Calculated properties

At the RPBE//rev-vdW-DF2 level, H–P bond cleavage in adsorbed PH on Ru(0001), leaving H* and P* shows an activation energy (Ea) relative to the adsorbed reactant state of 0.14 eV.
At the RPBE//rev-vdW-DF2 level, the reaction Rh(EtCp)(cod)* → Rh(cod)* + (EtCp)* on Rh(111) (cod: 1,5-cyclooctadiene) (remark: the path may rise further; only an estimate, as no saddle converged; the reactant is unbound in this method, so this means little) shows an activation energy (Ea) relative to the adsorbed reactant state of 0.75 eV.
According to optB88-vdW//rev-vdW-DF2, cyclo[C(C)CHCHCHCHCH]_ad → CHCHCHCHCHCC_ad on the (110) surface of Mo (remark: the same calculation in rev-vdW-DF2 missed its lab check) has an activation energy (Ea) relative to the adsorbed reactant state of 0.78 eV.